polar orthorhombic Hf₀.₅Zr₀.₅O₂ (space group 29) with cation-site Sc at 6.25% and compensating O vacancies on 1.56% of the O sublattice, (001) film, 0% biaxial strain, one Hf₁₅Zr₁₅Sc₂O₆₃ SQS
functional: r2SCAN+rVV10
ECN of O: 3.4
average bond length of O: 2.134 Å

antipolar orthorhombic (Pbca) Hf0.5Zr0.5O2 with Ti on 6.25% of the cation sites, clamped to the polar phase's (001) plane at 0% biaxial strain, in its own lowest orientation, one quasi-random Hf15Zr15Ti2O64 cell
functional: r2SCAN+rVV10
ECN of O: 3.4
average bond length of O: 2.129 Å

planar-constrained layered hexagonal phase of AlN with 2.08% of the cations replaced by Be and 2.08% of the anions by O, zero pressure, one Al₄₇BeN₄₇O SQS
functional: r2SCAN+rVV10
ECN of O: 3.9
average bond length of O: 1.955 Å

monoclinic (P21/c) HfO2 with Al on 12.5% of the cation sites, Si on 6.25% of the cation sites and compensating vacancies on 3.12% of the O sites, stress-free, one quasi-random Hf26Al4Si2O62 cell
functional: r2SCAN+rVV10
ECN of O: 2.9
average bond length of O: 2.021 Å